Simulation summary

Lu₃InAl₄O₁₂ in R3 was studied in GGA-PBEsol, where its formation energy equals -3.1 eV/atom.
Within SevenNet-l3i5 (machine-learned potential), eta-carbide-type Zr₄Pd₂O is found to have a formation energy of -1.1 eV/atom.
PbSnSSe in R3m was studied in GGA-PBEsol, where its formation energy equals -0.5 eV/atom.
FeCoSi₄ in R3̄m was studied in LDA (remark: doubtful: it includes the strain energy of another functional's geometry), where its formation energy equals -0.5 eV/atom.
Within PET-MAD-S 1.6 (machine-learned potential), Bi₂Se in P3̄m1 is found to have a formation energy of -0.2 eV/atom.
chalcopyrite CuAlSe2 in I-42d was studied in LDA, where its formation energy equals -0.6 eV/atom.
Within LDA, YAg₂Au₂In in Imm2 is found to have a formation energy of -0.4 eV/atom.
Within BLYP, rock salt ZnO (remark: doubtful: it includes the strain energy of another functional's geometry) is found to have a formation energy of -1.3 eV/atom. In the lab, ZnO (wurtzite, P63mc) shows a formation enthalpy of -350.5 kJ/mol (298.15 K).
Within MACE-MPA-0+D3(BJ) (machine-learned potential), In₂Ga₃AlSb₆ in Cm is found to have a formation energy of -0.1 eV/atom.
A sheet of In5GaSe6 was studied in GGA-PBEsol, where its formation energy equals -0.5 eV/atom.
MnFeGaAs in P2₁ was studied in GGA-PBEsol, where its formation energy equals -0.2 eV/atom.
ordered Si₀.₇₅Ge₀.₂₅O₂ in P3m1 was studied in PBEsol+D3(BJ) (remark: doubtful: it includes the strain energy of another functional's geometry), where its formation energy equals -2.3 eV/atom.
MgCuO₂ in P2₁/m was studied in r²SCAN, where its formation energy equals -1.8 eV/atom.
Within GGA-PBEsol, Cu₃Al₂ in C2/m is found to have a formation energy of -0.2 eV/atom. When Cu3Al2 (phase not stated) is measured, the formation enthalpy is -26.2 kcal/mol (298 K).
Within LDA, GaAl₅As₂P₄ in Pm (remark: doubtful: it includes the strain energy of another functional's geometry) is found to have a formation energy of -0.5 eV/atom.
LiSbSeS in Cc was studied in GGA-PBEsol, where its formation energy equals -0.7 eV/atom.
PdNiGe in P4/nmm was studied in GGA-PBE (remark: doubtful: it includes the strain energy of another functional's geometry), where its formation energy equals -0.4 eV/atom.
Within GGA-PBEsol, ordered LuTa₀.₅Nb₀.₅O₄ in P2 is found to have a formation energy of -3.3 eV/atom.
Within r2SCAN+D3(BJ)-ATM, 1T-TiTe₂ in P3̄m1 is found to have a formation energy of -0.8 eV/atom. As measured, it has a formation enthalpy of -50.9 kcal/mol.
Within r²SCAN, ZnInAlO₄ in Imma is found to have a formation energy of -2.3 eV/atom.
Within MACE-MPA-0 (machine-learned potential), PbRe₂O₆ in R3̄m is found to have a formation energy of -1.6 eV/atom.
InTaS₂Se₂ in P2₁/c was studied in rev-vdW-DF2 (remark: doubtful: it includes the strain energy of another functional's geometry), where its formation energy equals -0.6 eV/atom.
ordered SnTe₀.₂₅S₀.₂₅Se₁.₅ in Cm was studied in PBE+D3(BJ), where its formation energy equals -0.3 eV/atom.
Sc3B2AlN6 in Cm was studied in GGA-PBEsol, where its formation energy equals -1.2 eV/atom.